First-principles data

Compound	Symmetry	System	Method	Remark	ΔE_sub [eV]
orthorhombic CaTiO3	Pnma	Pb substituting for Ti, 1 in 8	MACE-MPA-0 (machine-learned potential)	-	7.5
Ti3GaO	No. 63	Mo dopant on a Ti site (Mo_Ti) (site 2 of 2), 1-in-18 replacement	LDA	doubtful: it includes the strain energy of another functional's geometry	1.6
Hf4Co7Ge6	No. 229	Sb dopant on a Co site (Sb_Co) (6-fold site), 1-in-14 replacement	PBEsol	-	4.9
Ti3WSi8	C222	Al substituting for Si (next to 9 Si, 4 Ti and 1 W), 1 in 16	MACE-MPA-0 (machine-learned potential)	-	0.4
3C-AlN	-	Zn dopant on an Al site (Zn_Al), 1-in-27 replacement	LDA	doubtful: it includes the strain energy of another functional's geometry	4.6
Hf4ZnGa	P4/mcc	Tl substituting for Ga, 1 in 4	vdW-DF3-opt1	doubtful: it includes the strain energy of another functional's geometry	1.9
MgLa2Zn4In3	No. 21	Ge dopant on an In site (Ge_In) (4-fold site), 1-in-9 replacement	PBEsol	-	-0.1
ordered Pt3Ge1.5Si0.5	No. 12	Au dopant on a Pt site (Au_Pt) (next to 3 Ge, 5 Pt and 2 Si), 1-in-18 replacement	PET-MAD-S 1.6 (machine-learned potential)	-	0.9
MgYGe	No. 139	Sb dopant on a Ge site (Sb_Ge), 1-in-10 replacement	r2SCAN	-	-0.5
Ti2MnFePt2Al2	P-4m2	Ru substituting for Fe, 1 in 4	PET-OMat-S (machine-learned potential)	-	-0.7
1T-SnSe2	-	Ca dopant on a Sn site (Ca_Sn), 1-in-9 replacement	MACE-MPA-0+D3(BJ) (machine-learned potential)	-	-1.5
Hf2SnS4Se2	P3m1	As substituting for S (site 4 of 4), 1 in 16	PBEsol	doubtful: it includes the strain energy of another functional's geometry	2.6
YAu4	No. 12	Ag dopant on an Au site (Ag_Au), 1-in-24 replacement	HSE06	-	0.3
ordered RuCl2.5I0.5	No. 38	Pt dopant on a Ru site (Pt_Ru), 1-in-8 replacement	PBEsol	doubtful: it includes the strain energy of another functional's geometry	0.7
benitoite-type BaSi4O9	-	In dopant on a Si site (In_Si) (6-fold site), 1-in-8 replacement	MACE-MPA-0+D3(BJ) (machine-learned potential)	-	4.7
NaMnCl3	R-3	Al substituting for Mn, 1 in 6	PBEsol	-	0.1
AgCu6	No. 139	Pt dopant on an Ag site (Pt_Ag), 1-in-5 replacement	SevenNet-0 (machine-learned potential)	-	-0.6
InBiS	-	I substituting for S in a sheet, 1 in 12	HSE06	doubtful: a missing or small moment may come from starting with too little spin, or none	1.3
A15 Ta3Au	-	Nb dopant on an Au site (Nb_Au), 1-in-8 replacement	BLYP	doubtful: it includes the strain energy of another functional's geometry	-0.8
MgZn2SSe2	No. 44	As dopant on a Se site (As_Se) (next to 4 Zn), 1-in-10 replacement	SCAN+rVV10	doubtful: it includes the strain energy of another functional's geometry	2.4
TaNbMoP3	No. 38	Hf dopant on a Nb site (Hf_Nb), 1-in-5 replacement	r2SCAN	-	-0.3
ordered In0.75Ga0.25P0.5As0.5	No. 160	Sb dopant on an As site (Sb_As) (site 3 of 4), 1-in-12 replacement	PET-OMat-S (machine-learned potential)	-	0.6
ordered Ti2CGe0.5Sn0.5	No. 187	Zn dopant on a Sn site (Zn_Sn), 1-in-4 replacement	PBEsol	-	0.2
Ta3Ni	No. 223	Co dopant on a Ni site (Co_Ni), 1-in-8 replacement	LDA	doubtful: it includes the strain energy of another functional's geometry	-0.2